DFT results

When a neutral F vacancy in CoF2 in Pa-3 (24-atom cell) is calculated with HSE (remark: not the ground state), the net spin moment of the cell is 23 μB and the largest spin moment on one atom is 2.745 μB. When sulfur-site bismuth (site 1 of 3) in wurtzstannite Cu2ZnGeS4 (1-in-16 replacement) is calculated with r²SCAN, the net spin moment of the cell is 1 μB and the largest spin moment on one atom is 0.208 μB. We ran r²SCAN+D3(BJ) on copper-site scandium in CuSiO3 in Pmma, No. 51 (25% Sc-doped) (remark: not the ground state; doubtful) and found that its net spin moment of the cell is 2 μB. We ran GAM on zinc-site rhenium in Ag2ZnSiO4 in Pc, No. 7 (1-in-4 replacement) and found that its net spin moment of the cell is 3 μB and its largest spin moment on one atom is 2.240 μB. When a neutral phosphorus self-interstitial in In2AlP3 in Pm, No. 6 (cell size N_atoms = 24) is calculated with LDA (remark: doubtful), the net spin moment of the cell is 0.109 μB and the largest spin moment on one atom is 0.053 μB. We ran r²SCAN on oxygen-site nitrogen (site 1 of 3) in BaPbHf2O6 in Imm2, No. 44 (1-in-18 replacement) and found that its net spin moment of the cell is 0.999 μB and its largest spin moment on one atom is 0.478 μB. When a neutral vacancy on the gallium sublattice (site 1 of 4) in InGa4N5 in Cm, No. 8 (cell size N_atoms = 30) is calculated with r²SCAN+D3(BJ)-ATM, the net spin moment of the cell is 3 μB and the largest spin moment on one atom is 0.625 μB. We ran r²SCAN on aluminum-site palladium in MgAl2O4 spinel (1-in-16 replacement) and found that its net spin moment of the cell is 1 μB and its largest spin moment on one atom is 0.582 μB. When the neutral fluorine interstitial in Ba2ZrTiO6 in Fm-3m, No. 225 (cell size N_atoms = 30) is calculated with GGA-PBEsol, the net spin moment of the cell is 1 μB and the largest spin moment on one atom is 0.493 μB. When a neutral F vacancy in Na2TiF6 in P-31m (27-atom cell) is calculated with SOGGA, the net spin moment of the cell is 1 μB and the largest spin moment on one atom is 0.580 μB. We ran r²SCAN+rVV10 on molybdenum-site silicon in wolframite-type NiMoO4 (1-in-4 replacement) (remark: not the ground state) and found that its net spin moment of the cell is 6.001 μB and its largest spin moment on one atom is 1.535 μB. When oxygen-site fluorine (4-fold site) in KCrS2O8 in P-3, No. 147 (1-in-24 replacement) is calculated with GGA-PBEsol, the net spin moment of the cell is 10 μB and the largest spin moment on one atom is 2.731 μB. We ran r²SCAN+SOC on Se substituting for O in Sr4NiO6 in R-3c (8.33% Se) (remark: doubtful: the moment doesn't fit the electron count, so bands are partly filled on this k-mesh) and found that its net spin moment of the cell is 0.666 μB, its largest spin moment on one atom is 0.392 μB and its largest orbital moment on one atom, in size is 0.029 μB. When Ta substituting for Ba in BaNiO3 in P63mc (1 in 6) is calculated with GGA-PBEsol, the net spin moment of the cell is 3 μB and the largest spin moment on one atom is 0.703 μB. We ran r²SCAN on oxygen-site hydrogen (site 3 of 3) in C-type Lu2Si2O7 (1-in-28 replacement) and found that its net spin moment of the cell is 1 μB and its largest spin moment on one atom is 0.097 μB. When a neutral S vacancy (site 2 of 2) in ZrSSe in Pmn21 (24-atom cell) is calculated with r²SCAN+D3(BJ) (remark: doubtful: the moment doesn't fit the electron count, so bands are partly filled on this k-mesh), the net spin moment of the cell is 1.773 μB and the largest spin moment on one atom is 0.236 μB. We ran GGA-PBEsol on lanthanum-site barium in LaSbO4 in C2/c, No. 15 (1-in-8 replacement) and found that its net spin moment of the cell is 1 μB and its largest spin moment on one atom is 0.153 μB. We ran mTASK on tantalum-site manganese in Ta2O5 in Pmmn, No. 59 (25% Mn-doped) and found that its net spin moment of the cell is 2 μB and its largest spin moment on one atom is 3.139 μB. When molybdenum-site copper in 2H-MoS2 (12.5% Cu-doped) is calculated with r²SCAN-L (remark: doubtful), the net spin moment of the cell is 0.250 μB and the largest spin moment on one atom is 0.057 μB. We ran HSE on rhenium-site niobium in Li2ReO3 in R-3c, No. 167 (1-in-8 replacement) (remark: doubtful) and found that its net spin moment of the cell is 8 μB and its largest spin moment on one atom is 2.609 μB. We ran r²SCAN+D3(BJ) on calcium-site silver in CaAl2O4 in P21/m, No. 11 (1-in-4 replacement) and found that its net spin moment of the cell is 1 μB and its largest spin moment on one atom is 0.449 μB. We ran GGA-PBEsol on a neutral vacancy on the nitrogen sublattice in Ca2NH in Fd-3m, No. 227 (cell size N_atoms = 32) (remark: doubtful: the moment doesn't fit the electron count, so bands are partly filled on this k-mesh) and found that its net spin moment of the cell is 0.890 μB and its largest spin moment on one atom is 0.018 μB. When scandium-site lead in BaSc2O4 in I41/amd, No. 141 (1-in-8 replacement) is calculated with GGA-PBEsol (remark: doubtful), the net spin moment of the cell is 0.489 μB and the largest spin moment on one atom is 0.080 μB. When sulfur-site phosphorus (site 1 of 2) in Ag2Al2S3Se in C2, No. 5 (1-in-12 replacement) is calculated with optB88-vdW, the net spin moment of the cell is 1 μB and the largest spin moment on one atom is 0.422 μB.